Computed values

r2SCAN on r2SCAN+rVV10 geometries run on vacuum-separated HfO2 (101) slab containing 5 cation planes and constructed from the tetragonal structure (space group P42/nmc), indexed to lattice parameters 3.6, 3.6 and 5.2 Å, peroxo groups on both faces, from 4 added O per 45 Å² cell on each (remark: not checked against measurements; the bare film is only metastable; it may have no barrier to the lower form; only metastable) finished: ΔE per O added as peroxide (from bare film + O2, ΔE < 0 favourable) = 0.618 eV
LDA on r2SCAN+rVV10 geometries run on unsupported 6-cation-layer (011) slab cleaved from ferroelectric o-ZrO2 (Pca21), polar direction c, 38 Å² surface cell with 1 F⁻ attached to the positive face and 1 O exchanged for F on the negative face (remark: not checked against measurements; the bare film is only metastable) finished: reaction energy ΔEr of the bare film with HF, releasing H2O, per pair of charges placed on the faces (negative if exothermic) = -4.157 eV
r2SCAN on r2SCAN+rVV10 geometries run on vacuum-separated Hf0.5Zr0.5O2 (001) slab containing 6 cation planes and constructed from the tetragonal structure (space group P42/nmc), indices in the a, b, c = 3.6, 3.6, 5.2 Å setting, Hf/Zr alternating plane by plane, after adsorption of 1 NH3 per side per 26 Å² cell (remark: not checked against measurements; the film left that phase as it relaxed, and what it became depends on the search; the bare film is only metastable) finished: total-energy change on adsorption per NH3 added to the pristine slab (negative if stabilizing) = -1.488 eV